Computed values

reaction Ru(EtCp)(dmpd)* → Ru(CH3C(CH)CHC(CH2)CH3)(EtCp)* + H* on Ru(0001) precovered with 3.8 NH per nm², 1.59 nm² cell, dmpd: 2,4-dimethylpentadienyl
functional: RPBE//rev-vdW-DF2
remark: the reactant is unbound in this method, so this means little
transition-state energy relative to the adsorbed reactant: 1.49 eV

the reaction MoO3* → MoO2* + O* on Mo(111)
functional: RPBE//rev-vdW-DF2
transition-state energy relative to the adsorbed reactant: 0.93 eV
transition-state energy referenced to the vapor-phase reactant: -5.63 eV

the reaction AlCl* → Al* + Cl* on Rh(211)
functional: rev-vdW-DF2
remark: this method missed its lab check
transition-state energy relative to the adsorbed reactant: 0.40 eV
transition-state energy referenced to the vapor-phase reactant: -3.64 eV

scission of surface-bound CCHCO into surface-bound CHC and CO on Ir(111)
functional: optB88-vdW//rev-vdW-DF2
remark: the same calculation in rev-vdW-DF2 missed its lab check
transition-state energy relative to the adsorbed reactant: 0.67 eV